Calculated properties

## surface reaction CH₃CH₂C(O)CHCHCHCH* + O* ⟶ CH₃CHC(O)CHCHCHCH* + OH* on the Ir(111) slab
rev-vdW-DF2 results
remark: this method missed its lab check; the barrier may be too low, as DFT didn't follow the whole path
reaction barrier referenced to the separately adsorbed reactants: 0.85 eV

## TiN(100) (clean surface), 1,3-diisopropylimidazol-2-ylidene adsorbed, 1.16 nm² of surface per supercell
r2SCAN+rVV10 results
remark: crowded by its periodic images
difference in cell dipole moment, after minus before adsorption (positive if its positive end points outward): 0.70 e Å
adsorption-induced work function change: -1.10 eV
zero-point correction to the adsorption energy, ΔE_ZPE: 0.02 eV
adsorption entropy ΔS_ads at 250 °C and 1 bar, harmonic approximation: -187 J/(mol K)

## amorphous phase of InGaZnO₄ (270 K/ps quench), O atom (bonded to 1 Ga and 2 Zn; 3.01 Å from the defect) at an O vacancy (charge +2; the missing O was bonded to 1 Ga and 2 Zn; nearest metals Zn at 2.2 Å, Zn at 2.4 Å, Ga at 2.5 Å, Ga at 2.7 Å and Ga at 2.7 Å)
r2SCAN meta-GGA results
remark: such values missed their lab check; a learned potential made the glass; includes a lasting rearrangement of the glass
¹⁷O NMR quadrupolar coupling parameter C_Q: 5.45 MHz
ηQ: 0.28

## gas-phase protolytic ligand exchange between Al(CH₃)₂Cl and HN(CH₃)₂ forming Al(N(CH₃)₂)(CH₃)₂ and HCl
ωB97M-V//ωB97X-D3(BJ) results
ΔrH(298 K): 73.6 kJ mol⁻¹
reaction Gibbs free energy (T = 100 °C, p = 1 bar): 86.3 kJ mol⁻¹
reaction Gibbs free energy (T = 200 °C, p = 1 bar): 89.6 kJ mol⁻¹
reaction Gibbs free energy (T = 300 °C, p = 1 bar): 92.7 kJ mol⁻¹
reaction Gibbs free energy (T = 400 °C, p = 1 bar): 95.7 kJ mol⁻¹